First-principles data

Crystal & Space group & System & Theory & Remark & Result \\
\hline
Ta2AlC & P63/mmc & Mg migration by the vacancy mechanism, on Al's site, paired with a vacancy of Al & RPBE on r²SCAN geometries & the same calculation in r2SCAN missed its lab check; diffusion in real samples may be far faster & equilibrium-vacancy diffusion activation energy with μ_Al set to bulk Al 3.56 eV \\
titanium(IV) carbide & Fm-3m & vacancy-assisted tin migration, substitutional on the C site, paired with a C vacancy, chemical potentials limited by the elemental phases or spontaneous vacancy formation, competing compounds neglected & optB86b-vdW on r²SCAN geometries & the same calculation in r2SCAN missed its lab check; diffusion in real samples may be far faster & diffusion activation energy at the equilibrium vacancy concentration under Ti-rich conditions 2.78 eV; diffusion activation energy at the equilibrium vacancy concentration under C-rich conditions 3.65 eV \\
NbSi2 & P6222 & Fe migration by the vacancy mechanism, on Nb's site, paired with a vacancy of Nb, rich limits set by the pure elements or spontaneous vacancies, ignoring other compounds & optB86b-vdW on r²SCAN geometries & the same calculation in r2SCAN missed its lab check; an upper bound; diffusion in real samples may be far faster & diffusion activation energy at the equilibrium vacancy concentration under Nb-rich conditions 8.04 eV; diffusion activation energy at the equilibrium vacancy concentration under Si-rich conditions 6.45 eV \\